First-principles data

crystal & symmetry & functional & remark & magnetic moment [μB per atom] \\
\hline
clinopyroxene CaNiGe$_2$O$_6$ & - & r²SCAN+U & - & 0.00 \\
Ca7Ru16VO48 & P-31m & r²SCAN & the magnetic order is undecided & 0.04 \\
LiTaO$_2$ & P6$_3$/mmc & SCAN & - & 0.00 \\
BaCu$_2$O$_2$ & I4$_1$/amd & r²SCANh & - & 0.00 \\
Re$_2$B$_3$ & P6$_3$/mmc & r²SCAN & - & 0.00 \\
Y$_5$Ni$_6$ & Cmmm & r²SCAN & - & 0.00 \\
NdHf$_4$N$_6$ & Cmcm & r²SCAN & 4f moments left out & 0.00 \\
Nb$_2$PtSe$_7$ & C2/m & r²SCAN+D4 & - & 0.00 \\
Na2AuSb2 & C2/m & r²SCAN+rVV10 & - & 0.00 \\
Ba$_8$Sr$_7$CaTi$_{16}$O$_{48}$ & I4/mmm & r²SCANh & - & 0.00 \\
Bi2InSe4 & R-3m & r²SCAN+rVV10 & - & 0.00 \\
La$_{12}$Sb$_3$PO$_{28}$ & C2/m & r²SCANh & - & 0.00 \\
Sc$_2$Si$_2$O$_7$ (scandium disilicate) & P2$_1$/m & r²SCAN+rVV10 & - & 0.00 \\
MgAl$_6$O$_{10}$ & Cm & HSE06 & - & 0.00 \\
Ti5Nb5Ge6 & Amm2 & r²SCAN & - & 0.00 \\
MgHg$_4$Te$_5$ & I$\bar{4}$ & r²SCAN+rVV10 & - & 0.00 \\
YZr$_3$N & Pm$\bar{3}$m & r²SCAN & - & 0.00 \\
LaRuSi$_3$ & I4mm & r²SCAN & - & 0.00 \\
Ba7YO8 & Fm-3m & r²SCAN+rVV10 & - & 0.00 \\
Cu$_8$Ti$_{15}$SbO$_{40}$ & P1 & HSE06 & - & 0.08 \\
Mg$_4$HgS$_5$ & Cmc2$_1$ & r²SCAN & - & 0.00 \\
CoRu3 & P63/mmc & r²SCAN & - & 0.00 \\
Ba$_8$Mn$_8$O$_{21}$ & Pm & r²SCAN+U & - & 0.00 \\
AgZnGaTe$_3$ & I$\bar{4}$2d & r²SCAN+rVV10 & - & 0.00 \\